First-principles data

Task: estimate the r2SCAN+rVV10 result for the band of the symmetric Si-C stretch of CH3 bonded to Si (mixed with the symmetric Si-O stretch of O bonded to two Si; motion of the slab's own bonds; one mode per cell) at the reacting site after the step O-H* + SiMe3Cl → O-SiMe2Cl* + CH4 on (101) surface of α-cristobalite SiO2 with 4.9 Q³ silanols/nm² (1.6 nm² cell) (remark: such values missed their lab check in r2SCAN+rVV10; the product may have lower forms; less sure, as it couples to atoms that were held).
Answer: band position (harmonic approximation) 644 cm^-1 and harmonic vibrational frequency upon H-to-D isotopic substitution 587 cm^-1

Q: What does HSE06 give for the V_{Zn}–P_{Te} complex in cubic zinc telluride (in its lowest form at each charge) (remark: not checked against measurements)?
A: The minimum principal component of the elastic dipole tensor, charge state -1, Fermi level at the valence band maximum (positive for expansion) is -7.2 eV, the elastic dipole tensor, middle principal component, q = -1, EF at VBM, positive if the defect expands the lattice is -3.4 eV and the largest principal value of the elastic dipole tensor in charge state -1 with the Fermi level at the VBM (positive for lattice expansion) is 0.5 eV.